{"compound": "Al2 Si1 U1", "space_group": "#123", "method": "DFT-r2SCAN", "formation energy [eV per atom]": -0.3}
{"compound": "Sr4Zr3Ti3O16", "space_group": "I-4m2", "method": "DFT-r2SCAN", "magnetic moment per atom [μB/atom]": 0.0}
{"compound": "Cd1 Rh8 Sb8 Zn7", "space_group": "#225", "system": "(111) face", "method": "DFT-r2SCAN", "remark": "on the Zn side of (111), with the saddle 0.33 eV below the gas", "r2SCAN activation energy for H₂ dissociation from the gas phase [eV]": 0}
{"compound": "C26 K1 S14 Ti7", "space_group": "#143", "method": "r2SCAN+rVV10", "barrier height for layer gliding [meV Å⁻²]": 0.04, "energy barrier for interlayer sliding at the more resistant gap if two exist [meV Å⁻²]": 0.04}
{"compound": "C1 F6 N5 Y9", "space_group": "#8", "method": "DFT-r2SCAN", "calculated E_gap [eV]": 0.0}
{"compound": "Cu2 Gd1 K1 O4", "space_group": "#123", "method": "r2SCAN+U+rVV10", "magnetic moment per atom [μB/atom]": 0.0}
{"compound": "As2 Cd1 O6", "space_group": "#162", "method": "r2SCAN+rVV10", "shear modulus of elasticity [GPa]": 72, "modulus of elasticity [GPa]": 188}
{"compound": "Bi2 Cu2 Nb3", "space_group": "#139", "method": "DFT-r2SCAN", "average volume per atom [Å³ per atom]": 21}
{"compound": "As16 In14 Li1 Mg1 Mn1", "space_group": "#42", "system": "(010) face", "method": "DFT-r2SCAN", "r2SCAN molecular adsorption energy of H₂O [eV]": -0.79}
{"compound": "YBe2B13", "space_group": "C2/m", "method": "r2SCAN+rVV10", "ρ_calc [g cm⁻³]": 3.25, "crystal binding energy relative to isolated atoms [eV per atom]": 6.09, "D(EF) [per eV per atom]": 0.007}
{"compound": "K1 Pt2 Sn1", "space_group": "#59", "system": "(001) face", "method": "DFT-r2SCAN", "surface energy per unit area [J m-2]": 0.3}
{"compound": "Ba1 N9 P1 Si5", "space_group": "#8", "method": "DD-RSH-CAM with spin-orbit coupling", "calculated E_gap [eV]": 6.2}
{"compound": "Ag15 Al7 B8 Gd1 H1 O32", "space_group": "#1", "method": "HSEsol", "remark": "the magnetic order is undecided", "maximum on-site magnetic moment [μ_B]": 6.79, "spontaneous magnetization [T]": 0.12}
{"compound": "Bi1 O2 Rb1", "space_group": "#15", "method": "DFT-r2SCAN", "average volume per atom [Å³ per atom]": 21}
{"compound": "Gd2 O12 W3", "space_group": "#60", "system": "(100) face", "method": "DFT-r2SCAN", "adsorption energy E_ads of H₂O on a surface metal or metalloid cation [eV]": -1.01, "adsorption energy E_ads of CO on a surface metal or metalloid cation [eV]": -0.41, "adsorption energy difference (CO minus H₂O) at a metal or metalloid cation site [eV]": 0.59}
{"compound": "Gd4 La2 O9", "space_group": "#12", "method": "DFT-r2SCAN", "formation energy [eV per atom]": -3.7}